Simulation summary

Compound, System, Theory, Remark, "ε(+2/0) − E_VBM, a-Al2O3 [eV]", (+2/0) charge transition level below the CBM of amorphous Al2O3 [eV], "ε(+2/0) − E_VBM, a-SiO2 [eV]", (+2/0) charge transition level below the CBM of amorphous SiO2 [eV]
an O vacancy near the interface of amorphous Al2O3 on amorphous SiO2, "4.7 Å into the amorphous SiO2 from interface 1, at a site bonded to 2 Si", HSE06 hybrid DFT, one site in one model; this method missed its lab check, 2.18, 3.26, 2.69, 4.78